At the ωB97M-V//ωB97X-D3(BJ) level, the gas-phase dissociation TeO2F → TeOF + O (remark: not checked against measurements) shows a bond dissociation energy at 0 K of 2.46 eV.
According to r²SCAN+rVV10, the etch step F2(g) → F (on 1 Al) + F (on 1 N) (F2 breaking its F-F bond) on clean AlN(10-10) surface (0.93 nm² slab model) (remark: not checked against measurements; no saddle was found) has an activation energy relative to the start of the reaction path of 0.00 eV.
At the ωB97M-V//ωB97X-D3(BJ) level, the reaction HfI(g) → Hf(g) + I(g) (remark: not checked against measurements; includes a large, rough spin-orbit shift; an atom's spin-orbit lowering may be too small) shows a bond dissociation energy at 0 K of 3.34 eV.
According to HSE06 on r²SCAN geometries, a Ga atom (bonded to 4 O; 2.87 Å from the defect) at interstitial H (charge +1; as a hydroxyl; nearest metals Ga at 2.4 Å, In at 2.4 Å, Zn at 2.5 Å, Ga at 2.6 Å and Ga at 2.9 Å) in In-Ga-Zn oxide (amorphous, 2:3:1 metal atomic ratio) (remark: such values missed their lab check; a learned potential made the glass) has a ⁷¹Ga C_Q of -21.9 MHz.
According to PBEsol on r²SCAN+rVV10 geometries, a (100)-cut slab of θ-Al2O3 (C2/m) with 3 cationic layers and vacuum on both sides (indexed with a = 11.8 Å, b = 2.9 Å, c = 5.6 Å, no adsorbates) (remark: not checked against measurements) has a surface energy per unit area (mean of both faces) of 1.06 J/m2, an energy relative to the bulk α (corundum, R-3c) phase of 453.4 meV per cation, an energy of the crystal that it was cut from relative to the bulk α (corundum, R-3c) phase of 94.7 meV per cation and an absolute value of the vacuum-level discontinuity across the film of 2.48 eV.
According to optB88-vdW on rev-vdW-DF2 geometries, an ordered monolayer of the alkyne C8H6 (R-C≡CH → RCC* + ½ H2, R = phenyl) on bare W(110) (4.04 molecules per nm², 2 per cell) (remark: this kind of calculation missed its lab check; such changes were mostly too negative; noisy by about 0.05 eV) has a work function shift ΔΦ on coating of -1.00 eV.
At the scalar-relativistic r²SCAN level, an isolated neutral Nb–Pt atom pair (most stable electronic state found within the spin-unrestricted approach) shows an expectation value of S² at a separation of 0.35 Å of 0.75, an expectation value of S² at a separation of 0.4 Å of 0.75, an expectation value of S² at a separation of 0.45 Å of 3.76, an expectation value of S² at a separation of 0.5 Å of 8.75, an expectation value of S² at a separation of 0.6 Å of 8.75 and an expectation value of S² at a separation of 0.7 Å of 3.88.
According to PBE0-D3(BJ)/SMD//B3LYP-D4, aqueous Si-O scission with the HF/H3O⁺ pair as the etchant (Si(OH)2F-OSi(OH)3 cluster for SiO2) (1 M pre-complexed etchant, +3 explicit H2O, associative route) (remark: this method missed its lab check) has a ΔG‡(25 °C, largest rise from reactants or any earlier minimum) of 39.6 kJ mol⁻¹ and a common logarithm of the transition-state theory (TST) rate per bond per second with 1 molar pre-associated etchant at 25 °C of 5.8.